| compound | symmetry | theory | result |
|---|---|---|---|
| orthorhombic In3Rh2NiZr2Hf | Amm2, No. 38 | r2SCAN | states at the Fermi level per eV per atom of its element (Hf 5d) 0.43; states at the Fermi level per eV per atom of its element (Zr 4d) 0.51; states at the Fermi level per eV per atom of its element (Ni 3d) 0.36; states at the Fermi level per eV per atom of its element (Rh 4d) 0.35; states at the Fermi level per eV per atom of its element (In 5s) 0.018; states at the Fermi level per eV per atom of its element (In 5p) 0.29 |
| SnSbTeSe2 | P21/m | r2SCAN+rVV10 | states at the Fermi level per eV per atom of its element (Sn 5s) 0.29; states at the Fermi level per eV per atom of its element (Sn 5p) 0.065; states at the Fermi level per eV per atom of its element (Sb 5s) 0.10; states at the Fermi level per eV per atom of its element (Sb 5p) 0.12; states at the Fermi level per eV per atom of its element (Te 5s) 0.012; states at the Fermi level per eV per atom of its element (Te 5p) 0.32 |
| hexagonal PtSrSb | P-6m2, No. 187 | r2SCAN+rVV10 | states at the Fermi level per eV per atom of its element (Sr 4d) 0.26; states at the Fermi level per eV per atom of its element (Pt 5d) 0.36; states at the Fermi level per eV per atom of its element (Sb 5s) 0.025; states at the Fermi level per eV per atom of its element (Sb 5p) 0.60 |
| Sr2Au3Sn4Bi | P-4m2 | r2SCAN | states at the Fermi level per eV per atom of its element (Sr 4d) 0.27; states at the Fermi level per eV per atom of its element (Au 5d) 0.093; states at the Fermi level per eV per atom of its element (Sn 5s) 0.052; states at the Fermi level per eV per atom of its element (Sn 5p) 0.45; states at the Fermi level per eV per atom of its element (Bi 6s) 0.11; states at the Fermi level per eV per atom of its element (Bi 6p) 0.24 |
| monoclinic Rh2Ni6W | C2/m, No. 12 | r2SCAN | states at the Fermi level per eV per atom of its element (W 5d) 0.54; states at the Fermi level per eV per atom of its element (Ni 3d) 0.95; states at the Fermi level per eV per atom of its element (Rh 4d) 0.65 |
| 1T-chromium ditelluride | P-3m1, No. 164 | r2SCAN+rVV10 | states at the Fermi level per eV per atom of its element (Cr 3d) 0.32; states at the Fermi level per eV per atom of its element (Te 5s) 0.012; states at the Fermi level per eV per atom of its element (Te 5p) 0.45 |
| orthorhombic Ni4La3Sb4 | Immm, No. 71 | r2SCAN | states at the Fermi level per eV per atom of its element (La 5d) 0.56; states at the Fermi level per eV per atom of its element (La 4f) 0.058; states at the Fermi level per eV per atom of its element (Ni 3d) 0.43; states at the Fermi level per eV per atom of its element (Sb 5s) 0.011; states at the Fermi level per eV per atom of its element (Sb 5p) 0.19 |
| tetragonal Rh2Ta | I4_1/amd, No. 141 | r2SCAN | states at the Fermi level per eV per atom of its element (Ta 5d) 0.40; states at the Fermi level per eV per atom of its element (Rh 4d) 0.41 |
| orthorhombic Ga5ZnLa6 | Immm, No. 71 | r2SCAN | states at the Fermi level per eV per atom of its element (La 5d) 0.85; states at the Fermi level per eV per atom of its element (La 4f) 0.096; states at the Fermi level per eV per atom of its element (Zn 3d) 0.010; states at the Fermi level per eV per atom of its element (Ga 4s) 0.034; states at the Fermi level per eV per atom of its element (Ga 4p) 0.42 |
| Y2RhGe3 | Pmm2 | r2SCAN | states at the Fermi level per eV per atom of its element (Y 4d) 0.48; states at the Fermi level per eV per atom of its element (Rh 4d) 0.54; states at the Fermi level per eV per atom of its element (Ge 4s) 0.028; states at the Fermi level per eV per atom of its element (Ge 4p) 0.32 |
| monoclinic Ti3FrF9 | C2/m, No. 12 | r2SCAN+U | states at the Fermi level per eV per atom of its element (Ti 3d) 0.93; states at the Fermi level per eV per atom of its element (F 2p) 0.024 |
| monoclinic NiBa2Sb2 | C2/m, No. 12 | r2SCAN+rVV10 | states at the Fermi level per eV per atom of its element (Ba 5d) 0.26; states at the Fermi level per eV per atom of its element (Ni 3d) 1.30; states at the Fermi level per eV per atom of its element (Sb 5s) 0.015; states at the Fermi level per eV per atom of its element (Sb 5p) 0.51 |
| tetragonal Sn4IrNi3Sc2 | P-4m2, No. 115 | r2SCAN | states at the Fermi level per eV per atom of its element (Sc 3d) 0.89; states at the Fermi level per eV per atom of its element (Ni 3d) 0.37; states at the Fermi level per eV per atom of its element (Ir 5d) 0.56; states at the Fermi level per eV per atom of its element (Sn 5s) 0.026; states at the Fermi level per eV per atom of its element (Sn 5p) 0.28 |
| hexagonal GaZn2Sr4Si5 | P-6m2, No. 187 | r2SCAN | states at the Fermi level per eV per atom of its element (Sr 4d) 0.37; states at the Fermi level per eV per atom of its element (Zn 3d) 0.013; states at the Fermi level per eV per atom of its element (Ga 4s) 0.047; states at the Fermi level per eV per atom of its element (Ga 4p) 0.23; states at the Fermi level per eV per atom of its element (Si 3p) 0.28 |
| tetragonal Pd7MnSb2As2 | I4/mmm, No. 139 | r2SCAN | states at the Fermi level per eV per atom of its element (Mn 3d) 0.18; states at the Fermi level per eV per atom of its element (Pd 4d) 0.21; states at the Fermi level per eV per atom of its element (Sb 5s) 0.063; states at the Fermi level per eV per atom of its element (Sb 5p) 0.48; states at the Fermi level per eV per atom of its element (As 4s) 0.029; states at the Fermi level per eV per atom of its element (As 4p) 0.48 |
| monoclinic PdSc6As2Se3 | C2/m, No. 12 | r2SCAN | states at the Fermi level per eV per atom of its element (Sc 3d) 0.83; states at the Fermi level per eV per atom of its element (Pd 4d) 0.095; states at the Fermi level per eV per atom of its element (As 4s) 0.003; states at the Fermi level per eV per atom of its element (As 4p) 0.055; states at the Fermi level per eV per atom of its element (Se 4p) 0.061 |